[DFT-r2SCAN] Zr₂Pd₂GaSb (I4̄2d): electron effective mass in the ab plane = 0.62 mₑ, electron effective mass m_e* along the c direction = 0.84 mₑ
[DFT-r2SCAN] Cs₂Cd₂O₃ (P2₁/c): electron effective mass along the b axis = 0.22 mₑ, m_e* (2° from [100]) = 0.23 mₑ, electron m* at 2° relative to the a–b plane normal = 0.27 mₑ